Calculated properties

r2SCAN gives rhombohedral Cs2 F12 Hg3 Zn1 (space group R3̄m, rhombohedral) a formation energy of -1.95 eV/atom.
r2SCAN predicts that tetragonal Ge1 O1 Se1 (space group P4̄, tetragonal) has a formation energy of -0.95 eV/atom.
r2SCAN gives trigonal Ir2 Y3 (space group P3̄m1, trigonal) a formation energy of -0.83 eV/atom.
r2SCAN predicts that monoclinic Au2 Pt1 Zn8 (space group C2/m, monoclinic) has a formation energy of -0.17 eV/atom.
r2SCAN+rVV10 predicts that triclinic C₁₀H₁₀Br₂Cu₂N₂ (space group P1̄, triclinic) has a formation energy of -0.10 eV/atom.
r2SCAN+rVV10 predicts that Fr3MnH5 (space group I4/mcm) has a formation energy of -0.23 eV/atom.
r2SCAN+rVV10 gives rhombohedral Ca1 Sb2 Ti1 (space group R3̄m, rhombohedral) a formation energy of -0.81 eV/atom.
r2SCAN+rVV10 predicts that Sr12RhBi6 (space group R-3) has a formation energy of -0.84 eV/atom.
r2SCAN gives monoclinic Eu5 Pd2 (space group C2/c, monoclinic) a formation energy of -0.47 eV/atom.
r2SCAN+rVV10 predicts that orthorhombic Br1 Cl1 Cr2 Se2 (space group Pmm2, orthorhombic) has a formation energy of -1.05 eV/atom.
r2SCAN gives tetragonal Nb1 Rh8 (space group I4/mmm, tetragonal) a formation energy of -0.24 eV/atom.
r2SCAN gives monoclinic Fe2 Pt2 Rh1 (space group C2/m, monoclinic) a formation energy of -0.25 eV/atom.
r2SCAN predicts that rhombohedral At1 F2 K1 (space group R3̄m, rhombohedral) has a formation energy of -2.01 eV/atom.
r2SCAN gives trigonal Cs3 O8 P2 Sm1 (space group P3̄m1, trigonal) a formation energy of -2.77 eV/atom.
r2SCAN gives monoclinic Li₄P₂O₇ (tetralithium pyrophosphate) (space group P2₁/c, monoclinic) a formation energy of -2.54 eV/atom.
r2SCAN+U gives monoclinic Fe1 O6 W1 Zn2 (space group P2₁/c, monoclinic) a formation energy of -1.82 eV/atom.